DFT results

## CsKPdGe2 in P-6m2, biaxially strained by +2% in the (10-10) plane
SOGGA results
volume: 41.7 Å³ per atom

## ScPdSi in P-62m
MACE-MPA-0 (machine-learned potential) results
volume: 16.6 Å³ per atom

## V4GePN2 in P-6m2
PET-OMat-S (machine-learned potential) results
volume: 11.4 Å³ per atom

## LaPt4Al3 in R-3m, biaxially strained by +1.5% in the (11-20) plane
DFT-HSE06 results
volume: 17.9 Å³ per atom

## Mo2CrMn3 in R-3m, biaxially strained by -0.5% in the (0001) plane
DFT-HSE06 results
volume: 12.0 Å³ per atom

## YInW2O8 in P-3m1
DFT-PBEsol results
volume: 19.1 Å³ per atom

## TaNbW6 in Cmmm
DFT-r2SCAN results
volume: 16.3 Å³ per atom

## RuAl3 in P-3m1
PET-OMat-S (machine-learned potential) results
volume: 15.5 Å³ per atom

## Cs2HgI in Cmcm
BEEF-vdW results
volume: 62.0 Å³ per atom

## ordered Na0.5Li0.5BeSb in P-3m1, uniaxially strained by +2.4% along [11-20]
PET-OMAD-S (machine-learned potential) results
volume: 19.6 Å³ per atom

## FeIr3 in P4/mmm, +3.6% biaxial strain in the (110) plane
PET-OMat-S (machine-learned potential) results
volume: 14.6 Å³ per atom

## AlInSbBi in Pmm2, biaxially strained by -0.8% in the (010) plane
PET-OMAD-S+D3(BJ) (machine-learned potential) results
volume: 31.7 Å³ per atom

## Sn6SiS6O2 in Imm2
rVV10 results
volume: 25.8 Å³ per atom

## Ag2NiSi in P6_3/mmc
MACE-MPA-0 (machine-learned potential) results
volume: 15.8 Å³ per atom

## ordered In0.4Al0.6P in Imm2
DFT-r2SCAN results
volume: 22.4 Å³ per atom

## HfMoV4 in F-43m
DFT-r2SCAN results
volume: 15.1 Å³ per atom